DFT results

Ge2ZrHfO6 in No. 38 / SCAN / me*: 0.56 m_e
antimony trisulfide, nanosheet, cell parameters taken from Sb2Se3 / LDA / me*: 0.16 m_e
Hf3ZrO8 in No. 115 / GLLB-SC (remark: doubtful: the result may have an error that comes from the set-up or the analysis) / me*: 1.24 m_e
Al3P2As in No. 156 / PBEsol / me*: 0.32 m_e
Na2ZnSnO4 in No. 20 / PBEsol / me*: 0.32 m_e
ScGe2NbO8 in No. 82, -1% strain applied along the [001] axis / PBE (remark: doubtful) / me*: 2.09 m_e
Mg2SnGeO6 in No. 146 / SCAN / me*: 0.33 m_e
CuBiS2 in No. 62, (001)-plane biaxial strain: +3.6% / RPBE / me*: 0.37 m_e
Li2TaNbO6 in No. 123 / PBEsol (remark: doubtful) / me*: 0.40 m_e
CdZnTe2 in No. 8, (001)-plane biaxial strain: -1.5% / optB88-vdW / me*: 0.07 m_e
Ge4STeSe2 in No. 6, (001)-plane biaxial strain: -1% / rVV10 (remark: doubtful) / me*: 0.26 m_e
Al2NP in No. 187 / PBE / me*: 0.16 m_e
ZrSiN2O in No. 9 / optB88-vdW / me*: 2.27 m_e
Hf2TiSnS8, nanosheet, uniaxial strain of +1% in the sheet plane, transverse to the shortest primitive vector / PBEsol (remark: doubtful: the differences between the cells may be largely numerical noise or rounding) / me*: 0.34 m_e
α-sodium azide, under 3 GPa pressure / PBEsol / me*: 1.05 m_e
GeC in P3m1, -4.5% biaxial strain in the (0001) plane / LDA / me*: 0.63 m_e
thallium metaphosphate in No. 114, +1% strain applied along the [001] axis / PBEsol / me*: 0.56 m_e
CsBa2PI2 in No. 187 / LDA / me*: 0.37 m_e
Sr2In2O5 in No. 46, cell parameters taken from Ba2In2O5 / PBEsol / me*: 0.25 m_e
Ta3VSe16I2 in No. 22 / PBE (remark: doubtful: the gap is so narrow that the bands may be inverted) / me*: 0.31 m_e
ScZnAlO4 in No. 160, (0001)-plane biaxial strain: -3.6% / PW91 / me*: 0.44 m_e
Zn2InAl3O8 in R-3m, at 12 GPa / r²SCAN+D3(BJ) / me*: 0.35 m_e
CaSr3O8 in R-3 / LDA / me*: 1.47 m_e
Sr3Hf2ZrO9 in No. 123 / PBEsol / me*: 0.50 m_e